Simulation summary

Formula, Symmetry, Method, Result
α-CsHF2, I4/mcm, r²SCAN, electron density of states mass 0.53 m_e; effective density of conduction states at 300 K 9.6e+18 per cm³; distance to the next conduction band 1.33 eV; hole mass 5.2 m_e; hole density of states mass 4.6 m_e; effective density of valence states at 300 K 2.5e+20 per cm³
Sc(BF4)3, P63/m, r²SCAN, electron density of states mass 17 m_e; effective density of conduction states at 300 K 1.7e+21 per cm³; distance to the next conduction band 0.00 eV; hole density of states mass 49 m_e; effective density of valence states at 300 K 8.6e+21 per cm³; distance to the next valence band 0.00 eV
Pa2O2SeS2, R-3m, r2SCAN+rVV10, electron density of states mass 4.8 m_e; effective density of conduction states at 300 K 2.6e+20 per cm³; distance to the next conduction band 0.20 eV; hole mass 0.72 m_e; hole density of states mass 1.7 m_e; effective density of valence states at 300 K 5.3e+19 per cm³
BaCu2Se2, "I4/mmm, #139", r²SCAN, electron density of states mass 0.54 m_e; effective density of conduction states at 300 K 1e+19 per cm³; distance to the next conduction band 0.86 eV; hole mass 1.3 m_e; hole density of states mass 3.7 m_e; effective density of valence states at 300 K 1.8e+20 per cm³